Simulation summary

According to r2SCAN+U, monoclinic MnV2O7 (Cc) has a volume of 14 Å³ per atom.